First-principles data

At the ωB97M(2)//PBE0-D3(BJ) level, the gas-phase reaction MoO2(NMe2)2 → MoO2(NMe2) + NMe2 (remark: not checked against measurements) shows a bond dissociation enthalpy (BDE) at 298 K of 333.5 kJ mol⁻¹. According to r2SCAN, a free-standing 0.96 nm diameter [100] nanowire of IrAl (Pm-3m) (16 atoms per repeat, as Al8Ir8, 300 K, current along the wire) (remark: not checked against measurements) has a conductance in the ballistic limit of 7.65 G₀, a ballistic Landauer conductance per cross-sectional area G/A of 0.826 ×10¹⁵ S/m², a ballistic conductance per unit area relative to bulk of 2.56 and a CRTA conductivity divided by the bulk value at identical τ of 2.22. According to HSE06, Ta_Hf in hafnium zirconate (P1̄) (ordered alloy) has a closest tantalum–oxygen distance, charge state +1 of 1.94 Å, an off-center displacement of Ta (charge state +1) of 0.03 Å, a closest tantalum–oxygen distance, charge state 0 of 2.01 Å, an off-center displacement of Ta (charge state 0) of 0.03 Å, a closest tantalum–oxygen distance, charge state -1 of 2.09 Å and an off-center displacement of Ta (charge state -1) of 0.07 Å. At the LAK ΔSCF on r2SCAN geometries level, the O atom (of those within 4 Å) whose 1s level changes most at an O vacancy holding one H (charge -1; with two electrons trapped on metals) in amorphous Ga-Zn oxide (Ga:Zn = 1:2) (remark: not checked against measurements; a learned potential made the glass; without the cell's charged background, about 0.2 eV higher per unit of positive charge; some sites may ionize in a larger cell; some sites include a lasting rearrangement of the glass; most sites are probably less stable than at charge +1) shows an average O 1s chemical shift from the mean oxygen binding energy in the defect-free film (5 sites) of -0.22 eV, a lowest of 5 site-resolved oxygen 1s binding-energy shifts, with the oxygen mean in the defect-free film taken as zero of -0.82 eV and a highest O 1s core-level shift among 5 sites, relative to the mean O 1s binding energy of the defect-free film of 0.23 eV. According to PBE0-D3(BJ)//ωB97X-D3(BJ), the gas-phase addition Ta((CH3)3CN)(N(CH3)2)3 + SiH4 → TaH(SiH3NC(CH3)3)(N(CH3)2)3 (remark: not checked against measurements) has a ΔH of reaction at 298 K of -19.7 kJ mol⁻¹. At the r2SCAN level, BaZnSi (P6₃/mmc) (r2SCAN-optimized geometry) shows a ρ₀λ product along a (constant mean free path approximation) of 44.7 ×10⁻¹⁶ Ω m², a c-axis ρ₀λ figure of merit in the constant-mean-free-path approximation of 112 ×10⁻¹⁶ Ω m² and a ρ×λ figure of merit (constant mean free path, from the isotropic average of the conductivity tensor) of 55.9 ×10⁻¹⁶ Ω m². At the r2SCAN level, AlN (wurtzite), Y content 16.7% of cation sites ((0001) epitaxial film, -2% biaxial strain, alloy modeled by one Al₄₀Y₈N₄₈ SQS) (remark: the same calculation in HSE06 missed its lab check) shows a calculated electronic band gap (counting any defect levels) of 3.96 eV. At the B2GP-PLYP-D3(BJ)//ωB97X-D3(BJ) level, the gas-phase dissociative ionization e⁻ + ZrCpF → ZrF⁺ + Cp + 2 e⁻ (remark: not checked against measurements) shows a minimum energy thermochemically required for the reaction at 0 K of 11.53 eV.